Cr2OsC (R-3m, No. 166) (spin-unpolarized) was studied in r²SCAN, where its shear modulus equals 193 GPa and its Young's modulus E equals 483 GPa.

Within r2SCAN+U, Cu6FeAlRh6O15 (P3m1, No. 156) is found to have an E_f of -1.1 eV/atom.

Within r2SCAN+rVV10, Ga2RuO3(O2)2 (C2/m) is found to have a density ρ of 5.48 g/cm3, a decomposition energy ΔEd (compound minus competing phases) of 248 meV per atom and a cohesive energy Ec of 4.48 eV/atom.

Within r²SCAN, BaLaNbO5 (P21/c, No. 14) is found to have an average volume per atom of 14 Å³ per atom.

Within PBEsol+DMFT at 600 K, paramagnetic, MgFe4O5 (C2/m, No. 12) (double counting: following, bands: pbesol, kelvin: 600) is found to have a paramagnetic DFT+DMFT gap of 2.5 eV, a largest PM-state long-lived site magnetic moment along one axis calculated with DMFT of 3.86 μB and a max. local √⟨m_z²⟩ (DMFT) of 3.87 μB.

Ir2FeGa (Fm-3m, No. 225) was studied in r²SCAN, where its largest site-resolved magnetic moment equals 3.40 μB, its magnetization equals 0.97 T, its magnitude of the spin polarization at the Fermi level equals 69 % and its magnetic energy difference ΔE = E_other − EFM (lowest-energy other order) equals 96 meV per magnetic atom.

Within r2SCAN+rVV10, PdGeAs2 (Pna21) is found to have an E_f of -0.3 eV/atom.

Within r2SCAN+rVV10, FeNbTe (F-43m) is found to have a K0 of 165 GPa.

Within r²SCAN, W2Co3Be (P63/mmc, No. 194) is found to have an E_f of 0.0 eV/atom.

Co3MnSe4 (I-42m, No. 121) was studied in r2SCAN+rVV10, where its E_f equals -0.4 eV/atom.

FeSbO3 (R3m) was studied in r2SCAN+U+rVV10, where its density ρ equals 5.77 g/cm3 and its decomposition energy ΔEd (compound minus competing phases) equals 73 meV per atom.

Within r2SCAN+rVV10, ZnRuF7 (P212121, No. 19) is found to have a total magnetic moment per atom of 0.0 μB/atom.